DFT results

When a substitutional zinc impurity at the gallium site (Zn_Ga) (next to 12 Fe) in Fe7Ga3 (P-1) (sublattice concentration 1/9) is calculated with DFT-r2SCAN (remark: doubtful: it relaxed to a cell whose proportions differ from the given one's by over 8%), the DOS within ~0.4 eV of E_F is 0.490 states/eV per atom, the DOS spin polarization near E_F is -36.19 %, the total spin magnetic moment of the cell is 52.93 μ_B and the max. atomic spin moment m_s is 2.714 μ_B.

When a substitutional lead impurity at the silver site (Pb_Ag) in Ca2AgAl7 (P4mm) (sublattice concentration 1/4) is calculated with mBEEF, the DOS within ~0.4 eV of E_F is 0.239 states/eV per atom.

We ran rVV10 on a substitutional indium impurity at the molybdenum site (In_Mo) (site 2 of 2) in ZrMo3S8 (P-6m2) (sublattice concentration 1/9) and found that its DOS within ~0.4 eV of E_F is 0.288 states/eV per atom.

When a neutral tin vacancy (V_Sn) in Ta3Sn (P4/mmm) (32 atoms/cell) is calculated with r2SCAN+SOC, the DOS within ~0.4 eV of E_F is 0.672 states/eV per atom.

When a substitutional sulfur impurity at the bromine site (S_Br) in Ag3Br2Cl2 (P-1) (sublattice concentration 1/10) is calculated with DFT-PBEsol, the DOS within ~0.4 eV of E_F is 0.438 states/eV per atom.

When Sn substituting for P in BaAuP (P63/mmc) (5.56% Sn) is calculated with DFT-PBEsol, the DOS within ~0.4 eV of E_F is 0.215 states/eV per atom.

We ran HISS on the neutral tin self-interstitial (Sn_i) in Pd3NiSn6 (P2_1/c) (40 atoms/cell) and found that its DOS within ~0.4 eV of E_F is 0.304 states/eV per atom.

When V4Al5 (I4/mmm) is calculated with DFT-r2SCAN, the DOS within ~0.4 eV of E_F is 0.652 states/eV per atom.

We ran optB86b-vdW on a substitutional lithium impurity at the palladium site (Li_Pd) (site 2 of 3) in Mg2Pd3Sn2 (R3m) (sublattice concentration 1/12) and found that its DOS within ~0.4 eV of E_F is 0.382 states/eV per atom.

When Bi substituting for Sn in Ni3Sn (I4/mmm) (1 in 8) is calculated with DFT-r2SCAN, the DOS within ~0.4 eV of E_F is 0.896 states/eV per atom.

When 6H-BaFeO3 is calculated with optB88-vdW, the DOS within ~0.4 eV of E_F is 0.243 states/eV per atom, the DOS spin polarization near E_F is -72.17 % and the max. atomic spin moment m_s is 3.581 μ_B.

When corundum-type titanium(III) oxide (R-3c) is calculated with N12-SX, the DOS within ~0.4 eV of E_F is 0.114 states/eV per atom.

When WIr2Al8 (Immm) is calculated with DFT-HSE06, the DOS within ~0.4 eV of E_F is 0.201 states/eV per atom.

When a substitutional rhodium impurity at the gold site (Rh_Au) in Nb3Au (Pm-3n) (sublattice concentration 1/8) is calculated with vdW-DF-cx, the DOS within ~0.4 eV of E_F is 1.142 states/eV per atom.

When Hf4FePt (P4/mcc) is calculated with DFT-PBEsol, the DOS within ~0.4 eV of E_F is 1.077 states/eV per atom.

When a neutral palladium vacancy (V_Pd) in Pd4Zn2SnGe (P4/mmm) (32 atoms/cell) is calculated with DFT-r2SCAN, the DOS within ~0.4 eV of E_F is 0.366 states/eV per atom.

We ran DFT-PBEsol on CaSc2Zn9 (C2/m) and found that its DOS within ~0.4 eV of E_F is 0.592 states/eV per atom.

When a neutral H interstitial in PdTe4 (P-1) (30-atom cell) is calculated with HSE06+D3(BJ), the DOS within ~0.4 eV of E_F is 0.395 states/eV per atom.

We ran SG4 on BaRhCu2 (R3m) (remark: doubtful: the average over energy may be far from the value at the Fermi level itself, and can even change the other way) and found that its DOS within ~0.4 eV of E_F is 0.585 states/eV per atom.

When Y substituting for Sc in ScCu2O4 (C2/c) (1 in 4) is calculated with r2SCAN+D3(BJ)-ATM (remark: doubtful: the cells may differ in a second way, such as a distortion that only some of them made, so their differences needn't come from the stated change), the DOS within ~0.4 eV of E_F is 0.190 states/eV per atom.

We ran r2SCAN+SOC on neutral bismuth on the phosphorus site (Bi_P) in Ba5Bi2P (P-1) (32 atoms/cell) and found that its DOS within ~0.4 eV of E_F is 0.556 states/eV per atom.

We ran DFT-r2SCAN on MnRh6Cd5 (Cmmm) and found that its DOS within ~0.4 eV of E_F is 0.876 states/eV per atom, its DOS spin polarization near E_F is 14.59 % and its max. atomic spin moment m_s is 3.953 μ_B.

We ran vdW-DF2 on Cs2TaBr2I4 (C2/m) and found that its DOS within ~0.4 eV of E_F is 0.766 states/eV per atom.

We ran SG4 on SrCa2Mg9 (R-3m) and found that its DOS within ~0.4 eV of E_F is 0.619 states/eV per atom.